DFT results

TiSi (Cmmm), (010) surface, 8.3 Å film
functional: r2SCAN+rVV10
density of states within about 0.2 eV of the Fermi level: 0.748 states/eV per atom

NbTiO4 (Pmma, No. 51), (100) surface, film thickness 7.8 Å
functional: PBEsol
density of states within about 0.2 eV of the Fermi level: 0.331 states/eV per atom
spin polarisation near the Fermi level: 71.66 %
largest spin moment on one atom: 0.438 μB

Cu2SbTe3 (Cc, No. 9), (010) surface, film thickness 7.3 Å
functional: mBEEF
density of states within about 0.2 eV of the Fermi level: 0.706 states/eV per atom

BiZrHf (I4mm, No. 107), (110) surface, film thickness 5.3 Å
functional: HSE06
remark: doubtful
density of states within about 0.2 eV of the Fermi level: 0.853 states/eV per atom